Mg at the Σ3(110) twist GB in bcc Mo, substituting for Mo, 2.37 solute atoms per nm² / DFT (r2SCAN) (remark: the solute's site lies off the boundary plane) / smallest distance between an magnesium atom and any molybdenum atom: 2.72 Å / net Bader charge of the Mg solute atom: 1.55 e / segregation-induced normal expansion of the grain boundary, relative to the undecorated boundary: 0.01 Å